Relaxed structures from a DFT study of these cases:
- a 2-atom Ag cluster on bare rutile TiO2(110)
- a single Ag adatom on bare rutile TiO2(110)
- a 3-atom Ag cluster on bare rutile TiO2(110)
- a 4-atom Ag cluster on bare rutile TiO2(110)
- a 5-atom Ag cluster on bare rutile TiO2(110)
- a 6-atom Ag cluster on bare rutile TiO2(110)

They can include metastable forms and reference structures, such as a clean host or a free molecule. Learned potentials proposed many of the starting structures, and made any amorphous part.

A slab (Ag4H12O78Ti36, net moment 1.5 μB), relaxed in r2SCAN+rVV10 with the first 54 atoms held:
130
Lattice="10.9719 0 0 3.3121 10.4601 0 0 0 28.6" pbc="T T F"
H 0.693 0.504 2
H 3.074 2.247 2
H 5.455 3.991 2
H 7.836 5.734 2
H 10.216 7.477 2
H 12.597 9.221 2
H 6.2 1.511 2.433
O 2.484 1.582 2.391
O 4.865 3.325 2.391
H 8.581 3.255 2.433
H 10.962 4.998 2.433
O 7.245 5.068 2.391
H 2.371 6.741 2.433
O 9.626 6.812 2.391
H 4.751 8.485 2.433
O 12.007 8.555 2.391
H 7.132 10.228 2.433
O 3.415 10.298 2.391
O 6.676 0.872 3.001
O 9.057 2.615 3.001
O 11.438 4.358 3.001
O 2.846 6.102 3.001
O 5.227 7.845 3.001
O 7.608 9.588 3.001
Ti 0 0 4.27
Ti 5.486 0 4.27
O 9.032 0.152 4.27
O 4.321 1.591 4.27
Ti 2.381 1.743 4.27
Ti 7.867 1.743 4.27
O 11.413 1.895 4.27
O 6.701 3.335 4.27
Ti 4.761 3.487 4.27
Ti 10.247 3.487 4.27
O 2.821 3.639 4.27
O 9.082 5.078 4.27
Ti 1.656 5.23 4.27
Ti 7.142 5.23 4.27
O 5.202 5.382 4.27
O 11.463 6.822 4.27
Ti 4.037 6.973 4.27
Ti 9.523 6.973 4.27
O 7.583 7.125 4.27
O 2.871 8.565 4.27
Ti 6.417 8.717 4.27
Ti 11.903 8.717 4.27
O 9.964 8.869 4.27
O 5.252 10.308 4.27
O 6.676 0.872 5.538
O 9.057 2.615 5.538
O 11.438 4.358 5.538
O 2.846 6.102 5.538
O 5.227 7.845 5.538
O 7.608 9.588 5.538
O 2.4 1.729 6.3
O 4.786 3.475 6.304
O 7.163 5.218 6.309
O 9.54 6.962 6.309
O 11.918 8.706 6.304
O 3.333 10.451 6.3
Ti 1.212 0.859 7.475
Ti 3.582 2.594 7.464
O 2.433 4.184 7.548
Ti 5.967 4.342 7.457
O 4.811 5.922 7.547
Ti 8.353 6.09 7.467
O 7.194 7.665 7.548
Ti 10.74 7.837 7.458
Ti 13.124 9.588 7.464
O 8.641 0.698 7.564
O 4.741 1.027 7.575
O 11.02 2.439 7.561
O 7.118 2.773 7.568
Ti 11.453 4.345 7.643
O 9.5 4.52 7.56
Ti 2.862 6.09 7.623
O 11.882 6.264 7.559
Ti 5.244 7.832 7.643
O 3.289 8.002 7.56
O 9.575 9.412 7.557
O 5.673 9.746 7.573
Ti 6.692 0.86 7.672
Ti 9.069 2.606 7.656
Ti 7.629 9.572 7.656
O 2.403 1.748 8.83
O 4.785 3.483 8.849
O 11.908 8.71 8.849
O 3.317 10.445 8.83
O 7.16 5.223 8.859
O 9.532 6.968 8.859
O 11.444 4.369 9.533
O 2.864 6.088 9.534
O 5.257 7.807 9.533
O 6.694 0.858 9.562
O 9.054 2.635 9.55
O 7.647 9.54 9.55
Ti 2.398 1.747 10.638
Ti 4.788 3.463 10.631
Ti 7.167 5.211 10.642
Ti 9.53 6.973 10.642
Ti 11.909 8.72 10.631
Ti 3.327 10.436 10.638
O 5.248 10.322 10.849
O 9.061 0.096 10.949
O 4.325 1.625 10.942
O 11.45 1.86 10.854
Ti 10.25 3.492 10.94
O 2.841 8.57 10.946
Ti 6.446 8.689 10.939
Ti 7.877 1.728 11.013
O 6.711 3.364 11.003
O 2.885 3.611 10.952
O 9.075 5.105 10.999
O 5.257 5.332 10.984
Ti 12.635 5.269 10.951
O 11.44 6.849 10.978
Ti 4.06 6.911 10.952
O 7.623 7.077 11.005
O 9.987 8.817 11.009
Ti 8.819 10.453 11.013
O 6.691 0.862 12.096
O 9.167 2.526 12.111
O 11.484 4.322 12.084
O 2.862 6.092 12.072
O 5.212 7.861 12.084
O 7.528 9.656 12.11
Ag 2.598 0.497 13.437
Ag 10.788 1.225 13.438
Ag 1.86 3.041 13.415
Ag 3.865 9.141 13.415

A slab (Ag4H12O78Ti36, net moment 1.5 μB), relaxed in r2SCAN+rVV10 with the first 54 atoms held:
130
Lattice="10.9719 0 0 3.3121 10.4601 0 0 0 28.6" pbc="T T F"
H 0.693 0.504 2
H 3.074 2.247 2
H 5.455 3.991 2
H 7.836 5.734 2
H 10.216 7.477 2
H 12.597 9.221 2
H 6.2 1.511 2.433
O 2.484 1.582 2.391
O 4.865 3.325 2.391
H 8.581 3.255 2.433
H 10.962 4.998 2.433
O 7.245 5.068 2.391
H 2.371 6.741 2.433
O 9.626 6.812 2.391
H 4.751 8.485 2.433
O 12.007 8.555 2.391
H 7.132 10.228 2.433
O 3.415 10.298 2.391
O 6.676 0.872 3.001
O 9.057 2.615 3.001
O 11.438 4.358 3.001
O 2.846 6.102 3.001
O 5.227 7.845 3.001
O 7.608 9.588 3.001
Ti 0 0 4.27
Ti 5.486 0 4.27
O 9.032 0.152 4.27
O 4.321 1.591 4.27
Ti 2.381 1.743 4.27
Ti 7.867 1.743 4.27
O 11.413 1.895 4.27
O 6.701 3.335 4.27
Ti 4.761 3.487 4.27
Ti 10.247 3.487 4.27
O 2.821 3.639 4.27
O 9.082 5.078 4.27
Ti 1.656 5.23 4.27
Ti 7.142 5.23 4.27
O 5.202 5.382 4.27
O 11.463 6.822 4.27
Ti 4.037 6.973 4.27
Ti 9.523 6.973 4.27
O 7.583 7.125 4.27
O 2.871 8.565 4.27
Ti 6.417 8.717 4.27
Ti 11.903 8.717 4.27
O 9.964 8.869 4.27
O 5.252 10.308 4.27
O 6.676 0.872 5.538
O 9.057 2.615 5.538
O 11.438 4.358 5.538
O 2.846 6.102 5.538
O 5.227 7.845 5.538
O 7.608 9.588 5.538
O 2.399 1.733 6.306
O 4.779 3.474 6.302
O 7.165 5.215 6.305
O 9.545 6.959 6.307
O 11.926 8.705 6.309
O 3.331 10.45 6.309
Ti 1.212 0.87 7.467
Ti 3.592 2.61 7.472
Ti 5.961 4.346 7.468
Ti 8.346 6.09 7.46
O 7.193 7.665 7.548
Ti 10.73 7.838 7.464
O 9.575 9.407 7.545
Ti 13.115 9.584 7.466
O 8.644 0.694 7.555
Ti 6.694 0.861 7.649
O 4.741 1.03 7.569
O 11.021 2.439 7.563
O 7.119 2.769 7.574
O 2.429 4.182 7.56
O 9.5 4.515 7.575
O 4.815 5.928 7.551
O 11.88 6.26 7.569
Ti 5.241 7.836 7.627
O 3.293 8.008 7.565
Ti 7.622 9.579 7.643
O 5.671 9.746 7.564
Ti 9.071 2.607 7.665
Ti 11.452 4.35 7.658
Ti 2.859 6.093 7.664
O 2.387 1.735 8.848
O 4.774 3.489 8.839
O 7.158 5.227 8.847
O 9.541 6.967 8.856
O 11.918 8.712 8.857
O 3.326 10.453 8.86
O 6.705 0.821 9.542
O 2.862 6.107 9.54
O 5.248 7.835 9.538
O 7.638 9.562 9.531
O 9.068 2.59 9.555
O 11.454 4.353 9.553
Ti 2.391 1.743 10.641
Ti 4.787 3.467 10.646
Ti 7.164 5.213 10.631
Ti 9.547 6.949 10.639
Ti 11.922 8.708 10.641
Ti 3.333 10.459 10.645
O 4.31 1.601 10.895
O 6.704 3.361 10.94
O 2.861 3.589 10.938
Ti 8.844 10.422 10.92
O 9.069 0.098 11.005
Ti 7.921 1.738 10.994
O 11.447 1.843 10.98
Ti 10.272 3.479 11.012
O 9.08 5.107 10.979
Ti 1.653 5.216 10.98
O 5.261 5.343 10.97
O 11.461 6.852 10.989
Ti 4.047 7 10.959
O 7.638 7.076 10.974
O 2.858 8.591 10.984
Ti 6.43 8.664 10.955
O 10.013 8.82 10.992
O 5.237 10.33 10.986
O 6.63 0.918 12.103
O 9.064 2.609 12.092
O 11.474 4.342 12.089
O 2.901 6.064 12.099
O 5.249 7.83 12.072
O 7.625 9.575 12.074
Ag 4.214 4.69 13.346
Ag 5.359 2.257 13.441
Ag 3.232 0.366 13.533
Ag 2.99 2.71 14.656

A slab (Ag4H12O78Ti36, net moment 1.5 μB), relaxed in r2SCAN+rVV10 with the first 54 atoms held:
130
Lattice="10.9719 0 0 3.3121 10.4601 0 0 0 28.6" pbc="T T F"
H 0.693 0.504 2
H 3.074 2.247 2
H 5.455 3.991 2
H 7.836 5.734 2
H 10.216 7.477 2
H 12.597 9.221 2
H 6.2 1.511 2.433
O 2.484 1.582 2.391
O 4.865 3.325 2.391
H 8.581 3.255 2.433
H 10.962 4.998 2.433
O 7.245 5.068 2.391
H 2.371 6.741 2.433
O 9.626 6.812 2.391
H 4.751 8.485 2.433
O 12.007 8.555 2.391
H 7.132 10.228 2.433
O 3.415 10.298 2.391
O 6.676 0.872 3.001
O 9.057 2.615 3.001
O 11.438 4.358 3.001
O 2.846 6.102 3.001
O 5.227 7.845 3.001
O 7.608 9.588 3.001
Ti 0 0 4.27
Ti 5.486 0 4.27
O 9.032 0.152 4.27
O 4.321 1.591 4.27
Ti 2.381 1.743 4.27
Ti 7.867 1.743 4.27
O 11.413 1.895 4.27
O 6.701 3.335 4.27
Ti 4.761 3.487 4.27
Ti 10.247 3.487 4.27
O 2.821 3.639 4.27
O 9.082 5.078 4.27
Ti 1.656 5.23 4.27
Ti 7.142 5.23 4.27
O 5.202 5.382 4.27
O 11.463 6.822 4.27
Ti 4.037 6.973 4.27
Ti 9.523 6.973 4.27
O 7.583 7.125 4.27
O 2.871 8.565 4.27
Ti 6.417 8.717 4.27
Ti 11.903 8.717 4.27
O 9.964 8.869 4.27
O 5.252 10.308 4.27
O 6.676 0.872 5.538
O 9.057 2.615 5.538
O 11.438 4.358 5.538
O 2.846 6.102 5.538
O 5.227 7.845 5.538
O 7.608 9.588 5.538
O 2.401 1.73 6.3
O 4.78 3.478 6.304
O 7.16 5.221 6.306
O 9.543 6.965 6.308
O 11.924 8.703 6.307
O 3.333 10.446 6.304
O 8.642 0.694 7.55
Ti 1.213 0.868 7.47
Ti 3.582 2.6 7.47
Ti 5.964 4.347 7.459
Ti 8.35 6.093 7.463
Ti 10.734 7.84 7.466
Ti 13.118 9.584 7.464
Ti 6.691 0.861 7.628
O 4.743 1.031 7.567
O 11.023 2.439 7.553
Ti 9.07 2.606 7.643
O 7.117 2.773 7.563
O 2.428 4.181 7.557
Ti 11.451 4.352 7.641
O 9.498 4.52 7.557
O 4.811 5.924 7.559
O 11.881 6.262 7.566
O 7.192 7.666 7.553
O 3.29 8.001 7.574
O 9.579 9.413 7.55
O 5.672 9.744 7.572
Ti 2.862 6.091 7.658
Ti 5.242 7.836 7.653
Ti 7.622 9.577 7.664
O 2.398 1.736 8.839
O 4.777 3.485 8.847
O 3.322 10.449 8.845
O 7.157 5.228 8.855
O 9.537 6.969 8.856
O 11.916 8.712 8.859
O 6.702 0.854 9.539
O 9.071 2.613 9.53
O 11.428 4.36 9.537
O 5.254 7.827 9.548
O 7.645 9.561 9.539
O 2.853 6.081 9.551
Ti 2.399 1.742 10.648
Ti 4.777 3.481 10.631
Ti 7.152 5.224 10.637
Ti 9.54 6.967 10.639
Ti 11.931 8.71 10.643
Ti 3.337 10.441 10.634
O 11.443 1.848 10.914
Ti 10.257 3.512 10.914
O 5.24 10.326 10.934
O 9.077 0.1 10.995
O 4.325 1.624 10.951
Ti 7.853 1.735 10.96
O 6.698 3.369 10.965
O 2.873 3.599 10.956
O 9.077 5.107 10.98
Ti 1.694 5.261 10.984
O 5.255 5.337 10.984
O 11.448 6.844 10.992
Ti 4.065 6.967 11.008
O 7.637 7.081 10.995
O 2.858 8.581 10.967
Ti 6.428 8.682 10.973
O 10.009 8.817 10.992
Ti 8.849 10.436 10.963
O 6.691 0.869 12.071
O 9.075 2.606 12.073
O 11.488 4.283 12.097
O 2.866 6.082 12.088
O 5.248 7.851 12.083
O 7.603 9.625 12.099
Ag 3.252 0.709 13.367
Ag 1.489 2.736 13.43
Ag 9.996 1.355 13.623
Ag 1.117 0.574 14.982

A slab (Ag4H12O78Ti36, net moment 0.8 μB), relaxed in PBEsol with the first 54 atoms held:
130
Lattice="10.9719 0 0 3.3121 10.4601 0 0 0 28.6" pbc="T T F"
H 0.693 0.504 2
H 3.074 2.247 2
H 5.455 3.991 2
H 7.836 5.734 2
H 10.216 7.477 2
H 12.597 9.221 2
H 6.2 1.511 2.433
O 2.484 1.582 2.391
O 4.865 3.325 2.391
H 8.581 3.255 2.433
H 10.962 4.998 2.433
O 7.245 5.068 2.391
H 2.371 6.741 2.433
O 9.626 6.812 2.391
H 4.751 8.485 2.433
O 12.007 8.555 2.391
H 7.132 10.228 2.433
O 3.415 10.298 2.391
O 6.676 0.872 3.001
O 9.057 2.615 3.001
O 11.438 4.358 3.001
O 2.846 6.102 3.001
O 5.227 7.845 3.001
O 7.608 9.588 3.001
Ti 0 0 4.27
Ti 5.486 0 4.27
O 9.032 0.152 4.27
O 4.321 1.591 4.27
Ti 2.381 1.743 4.27
Ti 7.867 1.743 4.27
O 11.413 1.895 4.27
O 6.701 3.335 4.27
Ti 4.761 3.487 4.27
Ti 10.247 3.487 4.27
O 2.821 3.639 4.27
O 9.082 5.078 4.27
Ti 1.656 5.23 4.27
Ti 7.142 5.23 4.27
O 5.202 5.382 4.27
O 11.463 6.822 4.27
Ti 4.037 6.973 4.27
Ti 9.523 6.973 4.27
O 7.583 7.125 4.27
O 2.871 8.565 4.27
Ti 6.417 8.717 4.27
Ti 11.903 8.717 4.27
O 9.964 8.869 4.27
O 5.252 10.308 4.27
O 6.676 0.872 5.538
O 9.057 2.615 5.538
O 11.438 4.358 5.538
O 2.846 6.102 5.538
O 5.227 7.845 5.538
O 7.608 9.588 5.538
O 2.398 1.729 6.305
O 4.784 3.477 6.308
O 7.162 5.221 6.313
O 9.539 6.965 6.313
O 11.917 8.709 6.308
O 3.334 10.455 6.305
Ti 1.226 0.841 7.481
Ti 3.595 2.575 7.467
O 2.432 4.186 7.547
Ti 5.981 4.325 7.46
O 4.811 5.923 7.547
Ti 8.367 6.073 7.469
O 7.193 7.666 7.548
Ti 10.755 7.82 7.46
Ti 13.139 9.571 7.467
O 8.64 0.701 7.565
O 4.74 1.027 7.574
O 11.018 2.441 7.562
O 7.117 2.774 7.565
Ti 11.463 4.332 7.646
O 9.499 4.522 7.556
Ti 2.872 6.077 7.623
O 11.881 6.265 7.556
Ti 5.253 7.821 7.647
O 3.289 8.003 7.557
O 9.575 9.414 7.557
O 5.674 9.747 7.572
Ti 6.701 0.848 7.673
Ti 9.078 2.594 7.659
Ti 7.639 9.559 7.659
O 2.404 1.751 8.832
O 4.786 3.484 8.846
O 11.907 8.71 8.846
O 3.317 10.444 8.832
O 7.161 5.224 8.86
O 9.532 6.969 8.86
O 9.05 2.642 9.548
O 11.44 4.37 9.529
O 2.862 6.091 9.528
O 5.257 7.811 9.53
O 7.647 9.538 9.549
O 6.693 0.86 9.559
Ti 2.397 1.756 10.649
Ti 4.789 3.468 10.631
Ti 7.166 5.215 10.645
Ti 9.527 6.975 10.645
Ti 11.904 8.723 10.631
Ti 3.325 10.434 10.65
O 11.447 1.859 10.848
O 5.248 10.328 10.843
O 9.055 0.094 10.948
O 4.328 1.633 10.941
Ti 10.251 3.494 10.942
O 2.892 3.619 10.949
Ti 12.636 5.274 10.949
Ti 4.059 6.916 10.95
O 2.831 8.567 10.942
Ti 6.445 8.696 10.942
Ti 7.878 1.731 11.01
O 6.713 3.371 11.01
O 9.073 5.108 11.01
O 5.261 5.336 10.99
O 11.434 6.851 10.984
O 7.622 7.079 11.016
O 9.983 8.816 11.015
Ti 8.817 10.459 11.01
O 6.691 0.865 12.088
O 9.173 2.516 12.108
O 11.487 4.322 12.079
O 2.86 6.095 12.062
O 5.206 7.868 12.079
O 7.521 9.674 12.108
Ag 2.587 0.512 13.416
Ag 10.796 1.217 13.416
Ag 1.843 3.032 13.394
Ag 3.88 9.157 13.395

A slab (Ag4H12O78Ti36, net moment 0.7 μB), relaxed in rev-vdW-DF2 with the first 54 atoms held:
130
Lattice="10.9719 0 0 3.3121 10.4601 0 0 0 28.6" pbc="T T F"
H 0.693 0.504 2
H 3.074 2.247 2
H 5.455 3.991 2
H 7.836 5.734 2
H 10.216 7.477 2
H 12.597 9.221 2
H 6.2 1.511 2.433
O 2.484 1.582 2.391
O 4.865 3.325 2.391
H 8.581 3.255 2.433
H 10.962 4.998 2.433
O 7.245 5.068 2.391
H 2.371 6.741 2.433
O 9.626 6.812 2.391
H 4.751 8.485 2.433
O 12.007 8.555 2.391
H 7.132 10.228 2.433
O 3.415 10.298 2.391
O 6.676 0.872 3.001
O 9.057 2.615 3.001
O 11.438 4.358 3.001
O 2.846 6.102 3.001
O 5.227 7.845 3.001
O 7.608 9.588 3.001
Ti 0 0 4.27
Ti 5.486 0 4.27
O 9.032 0.152 4.27
O 4.321 1.591 4.27
Ti 2.381 1.743 4.27
Ti 7.867 1.743 4.27
O 11.413 1.895 4.27
O 6.701 3.335 4.27
Ti 4.761 3.487 4.27
Ti 10.247 3.487 4.27
O 2.821 3.639 4.27
O 9.082 5.078 4.27
Ti 1.656 5.23 4.27
Ti 7.142 5.23 4.27
O 5.202 5.382 4.27
O 11.463 6.822 4.27
Ti 4.037 6.973 4.27
Ti 9.523 6.973 4.27
O 7.583 7.125 4.27
O 2.871 8.565 4.27
Ti 6.417 8.717 4.27
Ti 11.903 8.717 4.27
O 9.964 8.869 4.27
O 5.252 10.308 4.27
O 6.676 0.872 5.538
O 9.057 2.615 5.538
O 11.438 4.358 5.538
O 2.846 6.102 5.538
O 5.227 7.845 5.538
O 7.608 9.588 5.538
O 2.402 1.725 6.316
O 4.787 3.469 6.318
O 7.167 5.214 6.321
O 9.544 6.959 6.321
O 11.924 8.705 6.318
O 3.337 10.45 6.316
Ti 1.202 0.873 7.502
Ti 3.57 2.607 7.492
Ti 5.956 4.356 7.48
Ti 8.344 6.104 7.489
Ti 10.732 7.852 7.479
Ti 13.116 9.603 7.492
O 8.643 0.695 7.585
O 4.743 1.024 7.604
O 11.022 2.436 7.58
O 7.12 2.77 7.594
O 2.435 4.18 7.567
O 9.501 4.517 7.584
O 4.814 5.918 7.563
O 11.884 6.262 7.582
O 7.197 7.662 7.565
O 3.291 7.999 7.586
O 9.578 9.409 7.575
O 5.676 9.744 7.599
Ti 6.686 0.869 7.712
Ti 9.063 2.615 7.695
Ti 11.446 4.354 7.68
Ti 2.855 6.099 7.657
Ti 5.237 7.842 7.68
Ti 7.622 9.582 7.694
O 2.403 1.744 8.872
O 4.788 3.48 8.88
O 7.162 5.222 8.893
O 9.534 6.966 8.893
O 11.908 8.708 8.881
O 3.322 10.444 8.872
O 6.697 0.854 9.604
O 9.061 2.627 9.59
O 11.447 4.359 9.568
O 2.868 6.083 9.567
O 5.261 7.807 9.568
O 7.646 9.54 9.589
Ti 2.402 1.746 10.698
Ti 4.792 3.458 10.674
Ti 7.171 5.206 10.686
Ti 9.535 6.966 10.686
Ti 11.914 8.714 10.674
Ti 3.333 10.425 10.698
O 11.453 1.851 10.923
O 5.254 10.319 10.916
O 9.063 0.089 11.007
O 4.332 1.62 10.997
Ti 10.258 3.484 10.998
O 2.893 3.611 10.993
Ti 1.671 5.26 11.004
O 5.264 5.328 11.038
O 11.443 6.842 11.029
Ti 4.064 6.909 11.004
O 2.843 8.559 10.985
Ti 6.449 8.685 10.997
Ti 7.884 1.722 11.071
O 6.717 3.359 11.053
O 9.08 5.098 11.052
O 7.627 7.072 11.061
O 9.99 8.81 11.063
Ti 8.824 10.447 11.071
O 11.492 4.316 12.141
O 2.867 6.086 12.127
O 5.214 7.856 12.14
O 6.696 0.856 12.162
O 9.166 2.526 12.174
O 7.54 9.645 12.173
Ag 2.618 0.503 13.563
Ag 10.778 1.207 13.565
Ag 1.871 3.053 13.552
Ag 3.865 9.118 13.551

A slab (Ag4H12O78Ti36, net moment 1.2 μB), relaxed in PBEsol with the first 54 atoms held:
130
Lattice="10.9719 0 0 3.3121 10.4601 0 0 0 28.6" pbc="T T F"
H 0.693 0.504 2
H 3.074 2.247 2
H 5.455 3.991 2
H 7.836 5.734 2
H 10.216 7.477 2
H 12.597 9.221 2
H 6.2 1.511 2.433
O 2.484 1.582 2.391
O 4.865 3.325 2.391
H 8.581 3.255 2.433
H 10.962 4.998 2.433
O 7.245 5.068 2.391
H 2.371 6.741 2.433
O 9.626 6.812 2.391
H 4.751 8.485 2.433
O 12.007 8.555 2.391
H 7.132 10.228 2.433
O 3.415 10.298 2.391
O 6.676 0.872 3.001
O 9.057 2.615 3.001
O 11.438 4.358 3.001
O 2.846 6.102 3.001
O 5.227 7.845 3.001
O 7.608 9.588 3.001
Ti 0 0 4.27
Ti 5.486 0 4.27
O 9.032 0.152 4.27
O 4.321 1.591 4.27
Ti 2.381 1.743 4.27
Ti 7.867 1.743 4.27
O 11.413 1.895 4.27
O 6.701 3.335 4.27
Ti 4.761 3.487 4.27
Ti 10.247 3.487 4.27
O 2.821 3.639 4.27
O 9.082 5.078 4.27
Ti 1.656 5.23 4.27
Ti 7.142 5.23 4.27
O 5.202 5.382 4.27
O 11.463 6.822 4.27
Ti 4.037 6.973 4.27
Ti 9.523 6.973 4.27
O 7.583 7.125 4.27
O 2.871 8.565 4.27
Ti 6.417 8.717 4.27
Ti 11.903 8.717 4.27
O 9.964 8.869 4.27
O 5.252 10.308 4.27
O 6.676 0.872 5.538
O 9.057 2.615 5.538
O 11.438 4.358 5.538
O 2.846 6.102 5.538
O 5.227 7.845 5.538
O 7.608 9.588 5.538
O 2.398 1.736 6.308
O 4.779 3.478 6.304
O 7.163 5.219 6.31
O 9.543 6.961 6.312
O 11.925 8.707 6.314
O 3.328 10.451 6.312
Ti 1.214 0.869 7.462
Ti 3.597 2.61 7.47
Ti 5.961 4.346 7.472
Ti 8.346 6.089 7.462
Ti 10.73 7.838 7.466
O 9.573 9.409 7.546
Ti 13.117 9.581 7.469
O 8.643 0.696 7.555
Ti 6.693 0.861 7.64
O 4.739 1.032 7.563
O 11.019 2.44 7.561
O 7.117 2.772 7.567
O 2.429 4.185 7.56
Ti 11.453 4.35 7.647
O 9.499 4.518 7.568
O 4.814 5.931 7.558
O 11.878 6.262 7.565
O 7.192 7.668 7.555
Ti 5.24 7.836 7.632
O 3.292 8.011 7.564
Ti 7.622 9.579 7.645
O 5.67 9.749 7.563
Ti 9.07 2.607 7.65
Ti 2.858 6.094 7.667
O 2.389 1.735 8.842
O 4.775 3.486 8.84
O 7.16 5.226 8.848
O 9.54 6.969 8.858
O 11.917 8.712 8.859
O 3.327 10.454 8.859
O 6.697 0.825 9.536
O 9.061 2.596 9.547
O 11.454 4.358 9.546
O 2.856 6.116 9.542
O 5.244 7.84 9.544
O 7.638 9.574 9.536
Ti 0.022 0 10.643
Ti 2.394 1.736 10.629
Ti 7.159 5.224 10.633
Ti 9.54 6.956 10.641
Ti 11.921 8.708 10.642
Ti 4.783 3.485 10.651
O 4.304 1.608 10.914
O 2.85 3.585 10.943
Ti 8.844 10.431 10.911
O 9.07 0.101 11.002
Ti 7.934 1.74 10.974
O 11.445 1.845 10.976
O 6.699 3.37 10.959
Ti 10.27 3.485 10.999
O 9.077 5.114 10.983
Ti 12.611 5.218 10.967
O 5.259 5.348 10.957
O 11.459 6.858 11.001
Ti 4.045 6.997 10.97
O 7.637 7.087 10.979
O 2.853 8.591 10.999
Ti 6.418 8.677 10.966
O 10.011 8.827 10.998
O 5.233 10.336 10.991
O 6.645 0.92 12.092
O 9.066 2.611 12.08
O 11.464 4.349 12.077
O 2.91 6.033 12.105
O 5.245 7.833 12.071
O 7.618 9.59 12.082
Ag 5.544 2.364 13.368
Ag 3.951 4.517 13.357
Ag 3.672 0.359 13.74
Ag 3.58 2.557 15.15

A slab (Ag4H12O78Ti36, net moment 1.2 μB), relaxed in rev-vdW-DF2 with the first 54 atoms held:
130
Lattice="10.9719 0 0 3.3121 10.4601 0 0 0 28.6" pbc="T T F"
H 0.693 0.504 2
H 3.074 2.247 2
H 5.455 3.991 2
H 7.836 5.734 2
H 10.216 7.477 2
H 12.597 9.221 2
H 6.2 1.511 2.433
O 2.484 1.582 2.391
O 4.865 3.325 2.391
H 8.581 3.255 2.433
H 10.962 4.998 2.433
O 7.245 5.068 2.391
H 2.371 6.741 2.433
O 9.626 6.812 2.391
H 4.751 8.485 2.433
O 12.007 8.555 2.391
H 7.132 10.228 2.433
O 3.415 10.298 2.391
O 6.676 0.872 3.001
O 9.057 2.615 3.001
O 11.438 4.358 3.001
O 2.846 6.102 3.001
O 5.227 7.845 3.001
O 7.608 9.588 3.001
Ti 0 0 4.27
Ti 5.486 0 4.27
O 9.032 0.152 4.27
O 4.321 1.591 4.27
Ti 2.381 1.743 4.27
Ti 7.867 1.743 4.27
O 11.413 1.895 4.27
O 6.701 3.335 4.27
Ti 4.761 3.487 4.27
Ti 10.247 3.487 4.27
O 2.821 3.639 4.27
O 9.082 5.078 4.27
Ti 1.656 5.23 4.27
Ti 7.142 5.23 4.27
O 5.202 5.382 4.27
O 11.463 6.822 4.27
Ti 4.037 6.973 4.27
Ti 9.523 6.973 4.27
O 7.583 7.125 4.27
O 2.871 8.565 4.27
Ti 6.417 8.717 4.27
Ti 11.903 8.717 4.27
O 9.964 8.869 4.27
O 5.252 10.308 4.27
O 6.676 0.872 5.538
O 9.057 2.615 5.538
O 11.438 4.358 5.538
O 2.846 6.102 5.538
O 5.227 7.845 5.538
O 7.608 9.588 5.538
O 2.401 1.73 6.319
O 4.784 3.473 6.315
O 7.168 5.213 6.32
O 9.548 6.956 6.322
O 11.928 8.701 6.324
O 3.332 10.445 6.322
Ti 1.214 0.866 7.485
Ti 3.597 2.608 7.489
Ti 5.965 4.344 7.493
Ti 8.349 6.087 7.483
Ti 10.733 7.834 7.488
Ti 13.117 9.579 7.49
O 8.646 0.692 7.577
O 4.742 1.029 7.587
O 11.023 2.435 7.584
O 7.12 2.769 7.595
O 2.433 4.18 7.58
O 9.502 4.514 7.598
O 4.817 5.925 7.577
O 11.881 6.258 7.593
O 7.195 7.664 7.574
O 3.294 8.006 7.589
O 9.577 9.405 7.567
O 5.672 9.745 7.587
Ti 6.695 0.858 7.676
Ti 9.072 2.604 7.694
Ti 11.455 4.347 7.69
Ti 2.861 6.09 7.703
Ti 5.242 7.833 7.665
Ti 7.624 9.576 7.676
O 2.393 1.733 8.876
O 4.775 3.482 8.874
O 7.161 5.224 8.882
O 9.542 6.967 8.891
O 11.919 8.709 8.892
O 3.327 10.451 8.893
O 6.701 0.824 9.579
O 9.068 2.59 9.593
O 11.459 4.35 9.592
O 2.862 6.105 9.584
O 5.249 7.833 9.583
O 7.64 9.568 9.575
Ti 2.396 1.731 10.673
Ti 4.785 3.479 10.689
Ti 7.164 5.216 10.675
Ti 9.545 6.953 10.684
Ti 11.922 8.703 10.686
Ti 3.334 10.455 10.686
O 4.31 1.602 10.973
Ti 7.927 1.735 11.04
O 11.448 1.843 11.031
O 6.702 3.36 11.002
O 2.857 3.585 10.999
O 9.081 5.104 11.031
Ti 1.649 5.21 11.034
O 5.257 5.343 11.011
O 11.465 6.849 11.046
Ti 4.05 6.991 11.026
O 7.638 7.081 11.029
O 2.859 8.585 11.043
Ti 6.423 8.673 11.02
O 10.012 8.823 11.047
O 5.24 10.329 11.035
Ti 8.839 10.43 10.97
O 9.07 0.099 11.053
Ti 10.272 3.478 11.067
O 5.25 7.828 12.14
O 7.621 9.584 12.146
O 6.644 0.911 12.164
O 9.065 2.607 12.156
O 11.469 4.343 12.154
O 2.908 6.043 12.173
Ag 5.524 2.325 13.529
Ag 4.026 4.583 13.503
Ag 3.568 0.289 13.861
Ag 3.42 2.557 15.212
